Simulation summary

Compound  System  Functional  Remark  Result
amorphous indium-gallium oxide (3:1 In:Ga)  metal atom (of those within 4 Å) whose 1s level changes most at an O vacancy (charge +2)  LAK on r2SCAN geometries  such values missed their lab check; a learned potential made the glass; some sites include a lasting rearrangement of the glass  size of the quadrupole coupling C_Q of ⁷¹Ga (mean over 4 sites where that is Ga) 22.2 MHz; size of the quadrupole coupling C_Q of ⁷¹Ga (lowest of 4 sites where that is Ga) 10.4 MHz; size of the quadrupole coupling C_Q of ⁷¹Ga (highest of 4 sites where that is Ga) 30.7 MHz; scatter (1σ) of the size of the quadrupole coupling C_Q of ⁷¹Ga (over 4 sites where that is Ga) 9.4 MHz
a shorted capacitor of polar (Pca21) Hf0.5Zr0.5O2 (001) between W(110) electrodes  8 cation planes thick, ordered alloy, bcc W strained to fit the film, abrupt single-domain model, polarization counted from cubic fluorite, with 1/2 H added for each outermost cation at its top interface, polarized away from the top interface, planes counted from the interface that the polarization points away from  r2SCAN+rVV10  not checked against measurements  mean cation Bader charge in cation plane 7 2.66 e; mean cation Bader charge in cation plane 8 2.29 e
crystalline InGaZnO₄ (R3m) at a substitutional Zr doping level of 3.1×10²¹/cm³ (Zn-site fraction 25%)  crystal with Ga and Zn in separate layers, periodic array of neutral dopants, at the undoped r2SCAN lattice, no spin-orbit coupling  HSE06 on r2SCAN geometries  not checked against measurements; the valence band edge is ill-defined  shift on doping of the fourth-lowest level into which the valence band edge splits 6.712 eV; spectral weight of the fourth-lowest level into which the valence band edge splits 8.0 %
low-density a-InGaZnO₄ (ρ = 5.24 g/cm³)  O atom (bonded to 2 In and 2 Zn; 3.72 Å from the defect) at interstitial H (charge -1; as a hydroxyl; nearest metals Ga at 2.5 Å, Zn at 2.5 Å, In at 2.7 Å, Zn at 3.0 Å and In at 3.1 Å)  r2SCAN  not checked against measurements; a learned potential made the glass; it may ionize in a larger cell; metals trap two of the electrons, and in HSE06 such forms are almost never as stable as charge +1; includes a lasting rearrangement of the glass; without the cell's charged background, about 0.2 eV higher per unit of positive charge; with the core hole its sign may differ  initial-state O 1s binding-energy shift (relative to its element's mean in the defect-free film) -0.68 eV; initial-state O 1s binding-energy shift (relative to the same atom without the defect) -0.23 eV